Calculated properties

## triclinic bismuth tantalate, (100) slab
DFT-r2SCAN results
surface formation energy: 0.7 J m⁻²

## half-Heusler NbRuSb
DFT-r2SCAN results
atomic volume: 20 Å^3/atom

## LiCo4GaO8 (R-3m)
DFT-HSE06 results
maximum directional lattice thermal conductivity κ_lat at T = 300 K (BTE with HSE06 force constants): 62.57 W m-1 K-1

## Cu3Sn2Si3P6 (I-43m)
DFT-PBEsol results
net spin moment: 0.0 μB per atom

## PrPd4Te2 (P42/mnm)
DFT-r2SCAN results
remark: 4f moments left out
net spin moment: 0.0 μB per atom

## AgIn (Cmcm)
r2SCAN+rVV10 results
atomic volume: 20 Å^3/atom

## W15Te6Se10S14 (P-6)
HSE06+D3 results
net spin moment: 0.0 μB per atom

## Sc3AlB5 (P-62m)
r2SCAN+rVV10 results
atomic volume: 11 Å^3/atom